According to DFT-PBEsol, interface diffusion of P along the Ir(111)‖3C-SiC(111) coincidence interface (Si-terminated 3C-SiC) (4:3 heterointerface supercell, azimuthal angle 30°, misfit strain of 1.9% and 1.9% accommodated in SiC) (remark: the same calculation in r2SCAN missed its lab check; an idealized interface) has a migration energy of the P–vacancy pair on Ir sites along [-101] of 1.93 eV, a migration energy of the P–vacancy pair on Ir sites along [1-21] of 1.93 eV, an activation energy for migration of the P interstitial or interstitialcy along [-101] of 1.51 eV and an activation energy for migration of the P interstitial or interstitialcy along [1-21] of 1.51 eV.